Computed values

silver mercury indium telluride Ag$_3$Hg$_2$In$_3$Te$_8$ [#81]
functional: r2SCAN+rVV10
number of electrons in occupied 5p states per In atom: 1.7
number of electrons in occupied 5s states per Te atom: 1.8
band center ε_5s − E$_{VBM}$ of occupied Te states: -11.32 eV
number of electrons in occupied 5p states per Te atom: 4.6
band center ε_5p − E$_{VBM}$ of occupied Te states: -2.62 eV

Rb-Zn-Sn compound Rb$_2$ZnSn [#63]
functional: r2SCAN meta-GGA
number of electrons in occupied 4p states per Rb atom: 6.0
band center ε_4p − E$_{VBM}$ of occupied Rb states: -12.68 eV
number of electrons in occupied 3d states per Zn atom: 10
band center ε_3d − E$_{VBM}$ of occupied Zn states: -7.14 eV
number of electrons in occupied 5s states per Sn atom: 1.7
band center ε_5s − E$_{VBM}$ of occupied Sn states: -6.51 eV

La$_3$Co$_2$(CN)$_2$N [#139]
functional: r2SCAN meta-GGA
number of electrons in occupied 5d states per La atom: 1.6
centroid of the occupied La 5d PDOS (E$_F$ = 0): -3.11 eV
number of electrons in occupied 4f states per La atom: 0.2
centroid of the occupied La 4f PDOS (E$_F$ = 0): -2.48 eV
number of electrons in occupied 3d states per Co atom: 7.8
centroid of the occupied Co 3d PDOS (E$_F$ = 0): -2.01 eV

C$_8$H$_7$N$_5$O$_2$ [#2]
functional: r2SCAN+rVV10
number of electrons in occupied 2p states per C atom: 2.8
band center ε_2p − E$_{VBM}$ of occupied C states: -4.48 eV
number of electrons in occupied 1s states per H atom: 0.7
band center ε_1s − E$_{VBM}$ of occupied H states: -5.20 eV
number of electrons in occupied 2p states per O atom: 4.4
band center ε_2p − E$_{VBM}$ of occupied O states: -3.14 eV

BiRhSbO$_6$ [#163]
functional: r2SCAN meta-GGA
number of electrons in occupied 6s states per Bi atom: 1.8
centroid of the occupied Bi 6s PDOS (E$_F$ = 0): -8.79 eV
number of electrons in occupied 6p states per Bi atom: 1.2
centroid of the occupied Bi 6p PDOS (E$_F$ = 0): -4.76 eV
number of electrons in occupied 4d states per Rh atom: 7.0
centroid of the occupied Rh 4d PDOS (E$_F$ = 0): -3.08 eV

CuGa$_3$As$_2$Te$_2$ [#115]
functional: r2SCAN+rVV10
number of electrons in occupied 3d states per Cu atom: 9.8
band center ε_3d − E$_{VBM}$ of occupied Cu states: -2.46 eV
number of electrons in occupied 4s states per Ga atom: 1.1
band center ε_4s − E$_{VBM}$ of occupied Ga states: -7.60 eV
number of electrons in occupied 4p states per Ga atom: 1.9
number of electrons in occupied 4s states per As atom: 1.5

Na2LiNp3Se6 [C2/m]
functional: r2SCAN+rVV10
number of electrons in occupied 6d states per Np atom: 1.9
number of electrons in occupied 5f states per Np atom: 4.2
band center ε_5f − E$_{VBM}$ of occupied Np states: -0.68 eV
number of electrons in occupied 4p states per Se atom: 4.7
band center ε_4p − E$_{VBM}$ of occupied Se states: -2.98 eV

Pt-Au-Zn compound PtAu$_6$Zn [#139]
functional: r2SCAN meta-GGA
number of electrons in occupied 5d states per Pt atom: 9.3
centroid of the occupied Pt 5d PDOS (E$_F$ = 0): -2.73 eV
number of electrons in occupied 5d states per Au atom: 9.8
centroid of the occupied Au 5d PDOS (E$_F$ = 0): -4.37 eV
number of electrons in occupied 3d states per Zn atom: 10
centroid of the occupied Zn 3d PDOS (E$_F$ = 0): -7.55 eV

potassium silver palladium fluoride K$_3$Ag$_2$PdF$_9$ [#164]
functional: r2SCAN meta-GGA
number of electrons in occupied 3p states per K atom: 6.0
band center ε_3p − E$_{VBM}$ of occupied K states: -12.83 eV
number of electrons in occupied 4d states per Ag atom: 9.6
band center ε_4d − E$_{VBM}$ of occupied Ag states: -2.20 eV
number of electrons in occupied 4d states per Pd atom: 7.9
band center ε_4d − E$_{VBM}$ of occupied Pd states: -3.80 eV

Cm$_2$SeF$_4$ [#166]
functional: r2SCAN meta-GGA
Cm 6d PDOS per atom integrated over occupied states: 1.2
centre of the filled Cm 6d band with respect to the valence band maximum: -4.46 eV
Cm 5f PDOS per atom integrated over occupied states: 7.1
centre of the filled Cm 5f band with respect to the valence band maximum: -2.14 eV
number of electrons in occupied 4p states per Se atom: 4.7
band center ε_4p − E$_{VBM}$ of occupied Se states: -1.18 eV

Pd-In-Al compound Pd$_8$In$_2$Al [#71]
functional: r2SCAN meta-GGA
number of electrons in occupied 3p states per Al atom: 1.9
centroid of the occupied Al 3p PDOS (E$_F$ = 0): -3.64 eV

calcium rhodium germanide CaRh$_2$Ge [#194]
functional: r2SCAN meta-GGA
number of electrons in occupied 4d states per Rh atom: 8.5
centroid of the occupied Rh 4d PDOS (E$_F$ = 0): -2.30 eV
number of electrons in occupied 4s states per Ge atom: 1.4
centroid of the occupied Ge 4s PDOS (E$_F$ = 0): -9.33 eV
number of electrons in occupied 4p states per Ge atom: 2.8
centroid of the occupied Ge 4p PDOS (E$_F$ = 0): -3.83 eV

CdPbI4 [C2/m]
functional: r2SCAN+rVV10
number of electrons in occupied 6s states per Pb atom: 2.0
band center ε_6s − E$_{VBM}$ of occupied Pb states: -6.93 eV
number of electrons in occupied 6p states per Pb atom: 1.6
number of electrons in occupied 4d states per Cd atom: 10
band center ε_4d − E$_{VBM}$ of occupied Cd states: -8.11 eV
number of electrons in occupied 5p states per I atom: 5.4

vanadium rhodium antimonide V$_4$Rh$_5$Sb$_5$ [#82]
functional: r2SCAN meta-GGA
number of electrons in occupied 5p states per Sb atom: 3.5
band center ε_5p − E$_{VBM}$ of occupied Sb states: -3.29 eV

Nb-Fe-Ru-Pt compound NbFeRuPt [#47]
functional: r2SCAN meta-GGA
number of electrons in occupied 5d states per Pt atom: 8.9
centroid of the occupied Pt 5d PDOS (E$_F$ = 0): -4.12 eV

barium bismuth arsenide BaBiAs$_2$ [#12]
functional: r2SCAN+rVV10
number of electrons in occupied 5p states per Ba atom: 6.0
centroid of the occupied Ba 5p PDOS (E$_F$ = 0): -14.02 eV
number of electrons in occupied 6s states per Bi atom: 1.8
centroid of the occupied Bi 6s PDOS (E$_F$ = 0): -11.36 eV
number of electrons in occupied 6p states per Bi atom: 3.1
centroid of the occupied Bi 6p PDOS (E$_F$ = 0): -3.43 eV

CeYH$_2$I$_4$ [#187]
functional: r2SCAN+rVV10
number of electrons in occupied 5d states per Ce atom: 2.0
number of electrons in occupied 4f states per Ce atom: 1.2
band center ε_4f − E$_{VBM}$ of occupied Ce states: -0.32 eV
number of electrons in occupied 4d states per Y atom: 1.9
number of electrons in occupied 1s states per H atom: 1.2
band center ε_1s − E$_{VBM}$ of occupied H states: -3.61 eV

Pd$_9$Ge$_2$Bi [#123]
functional: r2SCAN meta-GGA
number of electrons in occupied 6s states per Bi atom: 1.7
centroid of the occupied Bi 6s PDOS (E$_F$ = 0): -11.50 eV
number of electrons in occupied 6p states per Bi atom: 2.9
centroid of the occupied Bi 6p PDOS (E$_F$ = 0): -4.91 eV

zirconium gallium antimonide Zr$_5$Ga$_2$Sb [#140]
functional: r2SCAN meta-GGA
number of electrons in occupied 4d states per Zr atom: 3.1
centroid of the occupied Zr 4d PDOS (E$_F$ = 0): -1.38 eV
number of electrons in occupied 4s states per Ga atom: 1.1
centroid of the occupied Ga 4s PDOS (E$_F$ = 0): -6.40 eV
number of electrons in occupied 4p states per Ga atom: 2.4
centroid of the occupied Ga 4p PDOS (E$_F$ = 0): -1.98 eV

Ti-Nb-Sn compound TiNbSn [#194]
functional: r2SCAN meta-GGA
number of electrons in occupied 3d states per Ti atom: 2.9
centroid of the occupied Ti 3d PDOS (E$_F$ = 0): -1.82 eV
number of electrons in occupied 4d states per Nb atom: 4.4
centroid of the occupied Nb 4d PDOS (E$_F$ = 0): -1.97 eV
number of electrons in occupied 5s states per Sn atom: 1.3
centroid of the occupied Sn 5s PDOS (E$_F$ = 0): -8.54 eV

Li3LuBr6 [C2]
functional: r2SCAN+rVV10
number of electrons in occupied 5d states per Lu atom: 1.8
number of electrons in occupied 4f states per Lu atom: 14
band center ε_4f − E$_{VBM}$ of occupied Lu states: -3.34 eV
number of electrons in occupied 4p states per Br atom: 5.5
band center ε_4p − E$_{VBM}$ of occupied Br states: -1.38 eV

half-Heusler YNiSb
functional: r2SCAN meta-GGA
number of electrons in occupied 4d states per Y atom: 2.3
band center ε_4d − E$_{VBM}$ of occupied Y states: -2.58 eV
number of electrons in occupied 3d states per Ni atom: 9.0
band center ε_3d − E$_{VBM}$ of occupied Ni states: -1.76 eV
number of electrons in occupied 5s states per Sb atom: 1.5
band center ε_5s − E$_{VBM}$ of occupied Sb states: -9.92 eV

Eu$_2$BN$_2$I [#11]
functional: r2SCAN meta-GGA
number of electrons in occupied 2p states per N atom: 4.1
band center ε_2p − E$_{VBM}$ of occupied N states: -4.77 eV
number of electrons in occupied 5p states per I atom: 5.2
band center ε_5p − E$_{VBM}$ of occupied I states: -5.22 eV

HfTi5 [Immm]
functional: r2SCAN meta-GGA
number of electrons in occupied 5d states per Hf atom: 3.2
centroid of the occupied Hf 5d PDOS (E$_F$ = 0): -1.76 eV
number of electrons in occupied 3d states per Ti atom: 2.9
centroid of the occupied Ti 3d PDOS (E$_F$ = 0): -1.34 eV